Computed values

PBEsol predicts that neutral In on the Ta site (In_Ta) (site 2 of 2) in monoclinic Ta3In2Se6 in C2 (33-atom cell) has an average outward relaxation of the first-neighbor shell around the defect of 0.113 Å and a maximum atomic displacement in the host lattice of 0.172 Å.
r²SCAN predicts that neutral Zn on the Mg site (Zn_Mg) (next to 1 Ga, 10 Mg and 1 Zn) in hexagonal Mg14ZnGa in P-6m2 (48-atom cell) has an average outward relaxation of the first-neighbor shell around the defect of -0.053 Å and a maximum atomic displacement in the host lattice of 0.126 Å.
r²SCAN gives a neutral Pt vacancy (site 3 of 5) in Mg3ScPt12 in P4/mmm (32-atom cell) an average outward relaxation of the first-neighbor shell around the defect of -0.023 Å and a maximum atomic displacement in the host lattice of 0.042 Å.
r²SCAN predicts that neutral Cd on the Hg site (Cd_Hg) (site 3 of 3) in orthorhombic MgCdHg6Se8 in Amm2 (32-atom cell) has an average outward relaxation of the first-neighbor shell around the defect of -0.018 Å and a maximum atomic displacement in the host lattice of 0.020 Å.
r²SCAN gives neutral Ag on the Zn site (Ag_Zn) in rhombohedral LaAg2Zn in R-3m (32-atom cell) an average outward relaxation of the first-neighbor shell around the defect of 0.056 Å and a maximum atomic displacement in the host lattice of 0.056 Å.
r²SCAN gives neutral Si on the Sn site (Si_Sn) in orthorhombic SnSi3 in Pmmn (32-atom cell) an average outward relaxation of the first-neighbor shell around the defect of -0.170 Å and a maximum atomic displacement in the host lattice of 0.170 Å.
r2SCAN+D3(BJ) gives a neutral missing Te atom (v_Te) (site 4 of 5) in rhombohedral InSb3SeTe5 in R3m (40-atom cell) an average outward relaxation of the first-neighbor shell around the defect of -0.110 Å and a maximum atomic displacement in the host lattice of 0.149 Å.
r²SCAN gives a neutral missing C atom (v_C) (next to 4 Si) in monoclinic Ge5Si9C2 in Pm (32-atom cell) an average outward relaxation of the first-neighbor shell around the defect of -0.039 Å and a maximum atomic displacement in the host lattice of 0.463 Å.
r²SCAN gives a neutral missing Ir atom (v_Ir) in rhombohedral MgSc4Ir2Cu in R-3m (32-atom cell) an average outward relaxation of the first-neighbor shell around the defect of 0.041 Å and a maximum atomic displacement in the host lattice of 0.095 Å.
PBEsol gives a neutral missing Ga atom (v_Ga) (6-fold site) in monoclinic Y3Cu2Ga9 in C2/m (28-atom cell) an average outward relaxation of the first-neighbor shell around the defect of -0.290 Å and a maximum atomic displacement in the host lattice of 0.763 Å.
HSE06 gives a neutral missing O atom (v_O) (next to 2 La and 2 Lu) in monoclinic La4YLuO9 in Cm (30-atom cell) an average outward relaxation of the first-neighbor shell around the defect of 0.046 Å and a maximum atomic displacement in the host lattice of 0.071 Å.
r²SCAN gives a neutral missing S atom (v_S) (next to 1 Cd, 2 Mg and 1 Zn) in monoclinic MgCdZnS3 in Cm (36-atom cell) an average outward relaxation of the first-neighbor shell around the defect of -0.269 Å and a maximum atomic displacement in the host lattice of 0.797 Å.